Formula & Symmetry & Theory & Remark & Energy of mixing from KHClI and KHBrI in the Pm structure [meV/atom] \\
\hline
triclinic K$_3$H$_3$Br$_2$ClI$_3$ & P1 & PBE0 & doubtful: it includes the strain energy of another functional's geometry & 0.078 \\